Computed values

## ordered SnS0.5Te0.5 [R-3m], at 2 GPa
r2SCAN+rVV10 results
remark: without LO-TO splitting
ω_max(Γ): 168 cm⁻¹

## LaNi2Ge2 [I4/mmm]
r²SCAN results
minimum optical phonon frequency ω_min at the Γ point (imaginary modes negative): 22.07 cm⁻¹